Calculated properties

KLiCdSe₂ (No. 156) was studied in r2SCAN, where its formation energy equals -1.20 eV/atom.
ordered MgSb₀.₅As₁.₅ (No. 5) was studied in r2SCAN, where its formation energy equals -0.38 eV/atom.
Sc2HfO5 (C2/c) was studied in PBEsol, where its formation energy equals -3.56 eV/atom.
Within SevenNet-0 (machine-learned potential), TiNbC₂ (No. 160) is found to have a formation energy of -0.58 eV/atom.
Nb₂Pt (No. 140) was studied in AM05, where its formation energy equals -0.39 eV/atom.
Within PBEsol+SOC, SrCu₃Zn₂ (No. 191) (remark: doubtful: it includes the strain energy of another functional's geometry) is found to have a formation energy of -0.13 eV/atom.
Nb₂W₂CN₃ (No. 6) was studied in HSE06 (remark: doubtful: it includes the strain energy of another functional's geometry), where its formation energy equals -0.70 eV/atom.
Within r2SCAN, CdMg₂ZnSeTe₃ (No. 38) is found to have a formation energy of -0.84 eV/atom.
Within PBEsol, Ti₂Si₃C₅ (No. 156) is found to have a formation energy of -0.12 eV/atom.
NaTlCaS2 (C2/m) was studied in PET-OMAD-S+D3(BJ) (machine-learned potential), where its formation energy equals -1.29 eV/atom.
Within MS0, CsRbCa2P2 (P4mm) is found to have a formation energy of -0.89 eV/atom.
brownmillerite C2A was studied in HSE06, where its formation energy equals -3.13 eV/atom. Measurements on Ca2Al2O5 (phase not stated) find a formation enthalpy of -704 kcal/mol (298 K).
Within r2SCAN, NaSbTe₂ (No. 99) is found to have a formation energy of -0.51 eV/atom.
MgTi₃C (No. 221) was studied in PET-MAD-S 1.6 (machine-learned potential), where its formation energy equals -0.40 eV/atom.
Within HSE06, MgHg3ZnTe5 (R3m) is found to have a formation energy of -0.49 eV/atom.
Zn2SnSiAs4 (I-42m) was studied in MACE-MPA-0 (machine-learned potential), where its formation energy equals -0.19 eV/atom.